formula	symmetry	case	theory	remark	result
TiVGeSi3	C2	-	SCAN	-	density of states N(E) averaged over approximately E_F ± 0.2 eV 0.333 states/eV per atom
AlZr2C MAX phase	-	-1% equibiaxial strain in (0001)	DFT (r2SCAN)	-	density of states N(E) averaged over approximately E_F ± 0.2 eV 0.310 states/eV per atom; strain-induced change in total energy 3.334 meV per atom; average of the two in-plane principal stresses (tension taken as positive) -3.127 GPa
ordered In0.5Ga0.5Bi	P4/mmm	+4.5% equibiaxial strain in (001)	DFT (PBE)	-	density of states N(E) averaged over approximately E_F ± 0.2 eV 0.552 states/eV per atom; strain-induced change in total energy 14.59 meV per atom; average of the two in-plane principal stresses (tension taken as positive) 1.897 GPa
SnZrSe4	-	2D sheet, -1.2% equibiaxial in-plane strain	PW91	-	density of states N(E) averaged over approximately E_F ± 0.2 eV 0.194 states/eV per atom
WAs	I41md	-	LAK	-	density of states N(E) averaged over approximately E_F ± 0.2 eV 0.540 states/eV per atom; mean Fermi velocity ⟨v_F⟩ 4.634 10⁵ m/s
FeCuCl4	-	2D sheet, -0.5% equibiaxial in-plane strain	DFT (PBEsol)	-	density of states N(E) averaged over approximately E_F ± 0.2 eV 0.525 states/eV per atom; spin polarization near E_F -94.21 %; maximum local spin moment 3.610 Bohr magnetons; strain-induced change in total energy 0.536 meV per atom; avg. in-plane σ_2D (tension > 0) -0.245 N/m
shandite-type Pb2Rh3Se2	-	-	DFT (PBE)	-	density of states N(E) averaged over approximately E_F ± 0.2 eV 0.478 states/eV per atom
TaAs	F-43m	-	WC	-	density of states N(E) averaged over approximately E_F ± 0.2 eV 1.102 states/eV per atom; mean Fermi velocity ⟨v_F⟩ 2.938 10⁵ m/s; total-energy difference E − E_I41md 1176 meV per atom
NiCoGe4	R-3m	-	DFT (LDA)	-	density of states N(E) averaged over approximately E_F ± 0.2 eV 0.316 states/eV per atom; Voigt–Reuss–Hill shear modulus 46.44 GPa; E_Hill 124.9 GPa; elastic stiffness coefficient c11 198.5 GPa; elastic stiffness coefficient c12 103.6 GPa; elastic stiffness coefficient c13 101.0 GPa
shandite-type Pb2Rh3S2	-	-	optB88-vdW	-	density of states N(E) averaged over approximately E_F ± 0.2 eV 0.532 states/eV per atom
W2HfSi6	C2/m	-	DFT (PBEsol)	-	density of states N(E) averaged over approximately E_F ± 0.2 eV 0.217 states/eV per atom
FeCoSi4	R-3m	at 10 GPa	DFT (PBEsol)	-	density of states N(E) averaged over approximately E_F ± 0.2 eV 0.553 states/eV per atom
WVN2	P6_3/mmc	-	AM05	-	density of states N(E) averaged over approximately E_F ± 0.2 eV 0.276 states/eV per atom
YNi2Si2	I4/mmm	-	PW91	-	density of states N(E) averaged over approximately E_F ± 0.2 eV 0.625 states/eV per atom
NbZrSr2O6	P4/mmm	under 9 GPa	optB88-vdW	-	density of states N(E) averaged over approximately E_F ± 0.2 eV 0.193 states/eV per atom
double perovskite WCoBa2O6	-	-0.75% equibiaxial strain in (001)	r2SCAN+rVV10	doubtful: the cells may be in different spin or electronic states, so their differences needn't come from the stated change	density of states N(E) averaged over approximately E_F ± 0.2 eV 0.468 states/eV per atom